First-principles data

According to hybrid DFT (HSE06), the Sr_Hf-S_O complex in monoclinic HfO2 [#14] (charge +1, spin 1/2, on the O site with 3 Hf at a mean 2.08 Å, about C1 symmetry, nucleus: O with 3 Hf at 2.04 to 2.13 Å, 2.55 Å from the atom with the most spin) (remark: this charge is never the stable one) has a net p spin on the atom (in its PAW sphere) of 0.044 electrons.